Simulation summary

Q: What does PBEsol+SOC give for the (100) surface plane of CoPtCu₂ (#139) (film thickness 3.6 Å)?
A: The net magnetic moment μ is 0.60 Bohr magnetons per atom.

Q: What does DFT (r2SCAN) give for Y6CuSe3S2 (C2/m)?
A: The formation energy per atom is -1.87 eV atom⁻¹.

Task: estimate the DFT (PBEsol) result for the (10-10) surface of YSc2Al6 (P6/mmm) (6.7 Å film).
Answer: work function Φ 4.39 eV

Q: What does DFT (r2SCAN) give for the (001) surface plane of ZrSi₂O₆ (#15) (film thickness 5.1 Å)?
A: The surface energy σ is 1.66 J m-2.